We ran r²SCAN+rVV10 on Ge$_2$BiGaTe$_5$ [P3m1] (remark: doubtful: the cells may differ in a second way, such as a distortion that only some of them made, so their differences needn't come from the stated change) and found that its DOS near E$_F$ (about ±0.2 eV) is 0.357 states/eV per atom.